Calculated properties

At the MVS level, tetragonal In₂PdLaSi (I4mm, No. 107) shows a DOS within ~0.2 eV of E_F of 0.271 states/eV per atom. At the HSE06 level, tetragonal CdSnPbSe₃ (I4mm, No. 107) shows a DOS within ~0.2 eV of E_F of 0.034 states/eV per atom. At the r²SCAN level, orthorhombic ordered Ta₀.₅Nb₀.₅N (Imm2, No. 44) (+2.4% biaxial (001) strain at constant perpendicular cell length) shows a DOS within ~0.2 eV of E_F of 0.036 states/eV per atom, a strain energy per atom of 31.78 meV per atom and a mean in-plane stress (negative in compression) of 18.85 GPa. According to SCAN+rVV10, FeCo3Ni3 (I4mm) has a DOS within ~0.2 eV of E_F of 0.697 states/eV per atom, a near-E_F spin polarization of -63.05 % and a largest on-site spin moment of 2.800 μ_B. According to r²SCAN, orthorhombic Co₅Mo (Cmmm, No. 65) has a DOS within ~0.2 eV of E_F of 0.923 states/eV per atom, a near-E_F spin polarization of -30.67 %, a G_H of 102.5 GPa, a Young's modulus E in the Hill approximation of 264.3 GPa, a largest on-site spin moment of 1.762 μ_B and a polycrystalline Poisson's ratio ν (Hill average) of 0.289. According to rev-vdW-DF2, SnReMoS6 (P3m1) has a DOS within ~0.2 eV of E_F of 0.478 states/eV per atom, a near-E_F spin polarization of 47.43 % and a largest on-site spin moment of 0.642 μ_B. According to GGA-PBEsol, tetragonal Nb₂YKO₆ (I4̄2m, No. 121) has a DOS within ~0.2 eV of E_F of 0.376 states/eV per atom. At the HSE06 level, orthorhombic Ga₂Co₃Ni₃ (Pmmm, No. 47) ((001) biaxial strain, ε = +2.4%) (remark: doubtful: the cell isn't fully relaxed) shows a DOS within ~0.2 eV of E_F of 0.260 states/eV per atom, a near-E_F spin polarization of 2.31 %, a largest on-site spin moment of 2.219 μ_B and a mean in-plane stress (negative in compression) of 0.786 GPa.